{"compound": "migration of the B atom deeper into W at its (110) surface", "system": "1.8 B/nm², most stable surface site → most stable subsurface site within the top 2.15 Å", "method": "rev-vdW-DF2 + harmonic transition-state theory", "remark": "not checked against measurements; a lower route may have been missed", "base-10 logarithm of the rate constant in s⁻¹ at 200 °C": -14.7, "base-10 logarithm of the rate constant in s⁻¹ at 300 °C": -9.9, "base-10 logarithm of the rate constant in s⁻¹ at 400 °C": -6.5}